formula & case & theory & remark & result \\
\hline
amorphous phase of HfSiO$_{4}$ & reaction Hf-O + H2S → Hf-SH + H-O of one molecule with one Hf-O bond, at one 2.07 Å bond picked as typical, with the attacked Hf bonded to 6 O, and the leaving O to 1 Si and 2 Hf at angles of 100° and 141° to the bond & rev-vdW-DF2 on r2SCAN+rVV10 geometries & barely checked against measurements; a learned potential made the glass; probably about 0.2 eV too low, to judge by coupled cluster on molecules; the search is unsure in glasses with a metal; the attacked bond doesn't fully break & transition-state energy relative to the gas-phase molecule and pristine glass 1.88 eV; E$_{TS}$ − E(lowest state of the molecule beside the bond) 0.62 eV \\
amorphous SiO2 with one OH group to six Si (modelled as Si36O75H6) & reaction Si-OH + CH3OH → Si-OCH3 + H2O of one molecule with one Si-OH bond, at one 1.61 Å bond picked as typical, with the attacked Si bonded to 4 O, and the leaving O to 1 H and 1 Si at an angle of 122° to the bond & rev-vdW-DF2 on r2SCAN+rVV10 geometries & barely checked against measurements; the glass is a bond-switching model; probably about 0.2 eV too low, to judge by coupled cluster on molecules; the highest of 2 saddles & transition-state energy relative to the gas-phase molecule and pristine glass 1.10 eV; E$_{TS}$ − E(lowest state of the molecule beside the bond) 1.07 eV \\
β-Si$_{3}$N$_{4}$(0001) with a mixed termination of 6.0 OH nm⁻² and 6.0 NH nm⁻² & etch step (*N)2(*NH)Si(OH) + HF(g) + NH3(g) → (*N)(*NH)SiF(OH) + *NH + NH3(g) (HF breaking the Si-N back bond (to *N), with NH3 as the proton's relay), 1.50 nm² cell & RPBE//r2SCAN+rVV10 & r2SCAN+rVV10 missed its lab check on barriers; a higher saddle may lie on the way; the saddle covers only a later part of the step; the surface is metastable, as it has a lower form & TS energy relative to isolated reactants 0.87 eV \\
amorphous SiOₓ with x = 1.75 (modelled as Si40O70) & reaction Si-O + HBr → Si-Br + H-O of one molecule with one Si-O bond, at one 1.63 Å bond picked as typical, with the attacked Si bonded to 4 O, and the leaving O to 2 Si at an angle of 137° to the bond & PBE0-D3(BJ) on r2SCAN+rVV10 geometries & barely checked against measurements; the glass is a bond-switching model; probably about 0.2 eV too low, to judge by coupled cluster on molecules & transition-state energy relative to the gas-phase molecule and pristine glass 1.54 eV; E$_{TS}$ − E(lowest state of the molecule beside the bond) 1.70 eV \\